Simulation summary

* diamond (C), complex of a substitutional Si dopant and a substitutional Sn dopant: DFT-r2SCAN (2+/1+) charge transition level above the VBM 0.80 eV, (1+/0) charge transition level above the VBM 1.02 eV
* Al2(CN2)3 (R-3c, rhombohedral), N-on-Al antisite: DFT-HSE06 (1+/0) charge transition level above the VBM 0.45 eV, donor ionization energy (1+/0) 3.72 eV
* ordered Hg0.2Cd0.8Se (P3m1, trigonal), Se monovacancy, 1b site (1/3, 2/3, 0.17): r2SCAN+rVV10 with HSE06 band edges (remark: further charges may be stable) (2+/0) charge transition level above the VBM 0.37 eV, (2+/0) charge transition level below the CBM 0.57 eV
* Tl2GeSe3 (P-1, triclinic), Ge-on-Se antisite, on the 2i (0.48, 0.6, 0.74) site: DFT-HSE06 (remark: further charges may be stable) (2+/1+) charge transition level above the VBM 0.64 eV, (2+/1+) charge transition level below the CBM 0.95 eV, (1+/0) charge transition level above the VBM 0.83 eV, donor ionization energy (1+/0) 0.76 eV, (0/2-) charge transition level above the VBM 1.20 eV, (0/2-) charge transition level below the CBM 0.40 eV